{"compound": "cubic GeFe2O4", "space_group": "Fd-3m", "system": "pressure: 6 GPa", "method": "hybrid DFT (HSE06)", "net spin moment [Bohr magnetons per atom]": 1.14}